* As1 Pd8 S1 (P-4), (112) slab: RPBE adsorption energy of atomic hydrogen at the GGA-RPBE level -0.39 eV
* Hf6 N12 Sc1 Zr3 (P2/m), (310) slab, slab: large: RPBE adsorption energy of atomic hydrogen at the GGA-RPBE level -0.19 eV, adsorption energy of atomic sulfur at the GGA-RPBE level -1.19 eV, DFT-RPBE ΔΔE_ads(H − S) 1.00 eV
* Ba8 Bi2 O11 (P-1), (001) slab: RPBE adsorption energy of atomic hydrogen at the GGA-RPBE level 0.03 eV
* LiTi5N6 (C2/m): RPBE adsorption energy of atomic hydrogen at the GGA-RPBE level 0.15 eV